DFT results

| Compound | Case | Theory | Remark | Result |
|---|---|---|---|---|
| baddeleyite-type HfO2 | N_O-Cu_i associate, charge -1, spin 1/2, on the O site with 4 Hf at a mean 2.20 Å, about C1 symmetry, nucleus: O with 1 Cu at 1.97 Å and 3 Hf at 2.10 to 2.20 Å, 1.97 Å from the atom with the most spin | PBEsol on HSE06 geometries | this charge is never the stable one | isotropic ¹⁷O hyperfine coupling a -19.1 MHz; axial ¹⁷O hyperfine coupling b (A∥ = a + 2b) -10.1 MHz; quadrupole coupling eQVzz/h of ¹⁷O -2.19 MHz; net spin on the atom (in its Voronoi cell) 0.065 electrons |
| monoclinic ZrO2 | Ir_Zr defect, charge +3, spin 2, about C1 symmetry, nucleus: O with 1 Ir at 1.88 Å and 2 Zr at 2.26 to 2.48 Å, 1.88 Å from the atom with the most spin | r2SCAN on HSE06 geometries | in a test radical the isotropic part was over 25% off the all-electron value | isotropic ¹⁷O hyperfine coupling a -12.8 MHz; axial ¹⁷O hyperfine coupling b (A∥ = a + 2b) 8.02 MHz |
| theta-Al2O3 | Si_Al-H_i associate, charge +1, spin 1/2, on the Al site with 4 O at a mean 1.77 Å, about C1 symmetry, nucleus: O with 1 Si at 1.70 Å and 3 Al at 2.01 to 2.13 Å, 2.15 Å from the atom with the most spin | hybrid DFT (HSE06) | this charge is never the stable one | isotropic ¹⁷O hyperfine coupling a -37.8 MHz; axial ¹⁷O hyperfine coupling b (A∥ = a + 2b) -8.09 MHz; quadrupole coupling eQVzz/h of ¹⁷O -3.59 MHz; field-gradient asymmetry η 0.14; net spin on the atom (in its Voronoi cell) 0.046 electrons; net s spin on the atom (in its PAW sphere) 0.004 electrons |